At the r2SCAN level, the Sn_{Bi} defect (3-fold site) in TiBi₂CaO₆ (space group No. 146) (1/6 substitution) shows a calculated largest gap near EF of 1.171 eV and a calculated HOMO-LUMO gap of 0.696 eV.